Simulation summary

crystal & method & d$_{TS}$(C-H), breaking bond [Å] & magnitude of the TS imaginary frequency with the slab atoms held fixed [1/cm] & q$_{ads}$(TS), net Bader charge [e] & ZPE(TS) − ZPE(reactant state) [eV] \\
\hline
surface reaction cyclo[CH$_2$CH$_2$CH$_2$CH$_2$CH$_2$CH$_2$CH$_2$CH$_2$](ads) → cyclo[CH$_2$CH$_2$CH$_2$CH$_2$CH$_2$CH$_2$CH$_2$CH](ads) + H(ads) on Cu(111) & rev-vdW-DF2 & 1.97 & 518 & -0.19 & -0.22 \\
the reaction CHC* → C2* + H* on Al/Rh-terminated RhAl(110) & rev-vdW-DF2 & 1.57 & 1044 & -1.27 & -0.14 \\